RPBE ΔSCF on r²SCAN+rVV10 geometries run on bare Ir(111), Nb atom (bonded to 5 Cl, and to 3 Ir of the surface) of intact adsorbed NbCl5, coverage 0.98 per nm² (remark: its lab check passed, but had no case like this; its calibration, in a metal, may not carry over; less sure for a transition metal in a compound) finished: Nb 3d5/2 binding energy (referenced to the Fermi level, calibrated to one measured line) = 204.59 eV